First-principles data

With r2SCAN, we obtain for Sr₂NiAg [P6₃/mmc] a mean density of states in a window of roughly ±0.2 eV centred on EF of 0.736 states/eV per atom, a G_Hill of 9.43 GPa, a VRH Young's modulus of 25.08 GPa, a C11 of 54.11 GPa, a C12 of 29.20 GPa and a C13 of 10.63 GPa.
With SevenNet-l3i5 (machine-learned potential), we obtain for UPSe [P4/nmm] a formation energy from the elements of -0.98 eV atom⁻¹.
Calculations on NbIr₂Cu₃Al₂ [P3m1] with SevenNet-0 (machine-learned potential) yield a formation energy from the elements of -0.35 eV atom⁻¹.
Calculations on TiCo₇ [P6̄m2] with MS-B86bl (remark: doubtful) yield a magnetic moment per atom of 1.17 μ_B/atom.
Calculations on La3Co7Pd2 [R-3m] with PBEsol yield a C13 of 90.55 GPa, a C33 of 169.0 GPa, a C44 of 7.66 GPa, a maximum spin magnetic moment on a single atom of 1.219 μ_B, a Poisson's ratio (Voigt–Reuss–Hill average) of 0.434 and a longitudinal wave velocity of the polycrystalline aggregate of 3.991 km/s.
Calculations on Ni₂CrS₄ [I4̄2m] with r²SCAN+rVV10 yield an atomic volume of 18.2 Å3/atom.
With r2SCAN, we obtain for MnIrCoSn [F4̄3m] a magnetic moment per atom of 1.27 μ_B/atom.
With PBEsol, we obtain for SrPbCr₂O₈ [I4̄m2] a bulk elastic modulus of 65 GPa.